Li2SrP2 [I4/mmm], element: Sr by a learned potential, harmonic, on a structure that the potential relaxed and DFT didn't -> wavenumber of the lowest-lying q = 0 optical phonon computed with an ML potential (negative for an unstable mode) 137 cm⁻¹, MLIP highest zone-center phonon frequency without the non-analytical correction 434 cm⁻¹, phonon ω$_{min}$ over cell-doubling q (ML potential, < 0 if imaginary) 86 cm⁻¹, wavenumber of the largest imaginary mode from a machine-learned force field (written as negative, 0 if absent) 0 cm⁻¹, highest phonon wavenumber calculated with a machine-learning force field 476 cm⁻¹, average vibrational frequency calculated with a machine-learned force field 264 cm⁻¹
Mg$_{2}$GeSiN$_{4}$ [Pc] by a learned potential, harmonic, on a structure that the potential relaxed and DFT didn't -> wavenumber of the lowest-lying q = 0 optical phonon computed with an ML potential (negative for an unstable mode) 179 cm⁻¹, MLIP highest zone-center phonon frequency without the non-analytical correction 909 cm⁻¹, phonon ω$_{min}$ over cell-doubling q (ML potential, < 0 if imaginary) 137 cm⁻¹, wavenumber of the largest imaginary mode from a machine-learned force field (written as negative, 0 if absent) 0 cm⁻¹, highest phonon wavenumber calculated with a machine-learning force field 1000 cm⁻¹, average vibrational frequency calculated with a machine-learned force field 496 cm⁻¹
ZnSe$_{2}$ [P-42$_{1}$m] by a learned potential, harmonic, on a structure that the potential relaxed and DFT didn't -> wavenumber of the lowest-lying q = 0 optical phonon computed with an ML potential (negative for an unstable mode) 66 cm⁻¹, MLIP highest zone-center phonon frequency without the non-analytical correction 287 cm⁻¹, phonon ω$_{min}$ over cell-doubling q (ML potential, < 0 if imaginary) 37 cm⁻¹, wavenumber of the largest imaginary mode from a machine-learned force field (written as negative, 0 if absent) 0 cm⁻¹, highest phonon wavenumber calculated with a machine-learning force field 290 cm⁻¹, average vibrational frequency calculated with a machine-learned force field 154 cm⁻¹